First-principles data

With LDA, we obtain for a sheet of Hg2PBr (R3m) (2 layers) (remark: doubtful) a work function of 5.45 eV.
Calculations on ordered Hf0.25Zr0.75 (P-6m2, #187) with PBEsol yield an elastic constant C13 of 72.36 GPa, an elastic constant C33 of 177.3 GPa, an elastic constant C44 of 27.36 GPa, a Poisson's ratio (Hill average) of 0.341, a longitudinal speed of sound in a polycrystal of 4.230 km/s and a transverse speed of sound in a polycrystal of 2.079 km/s.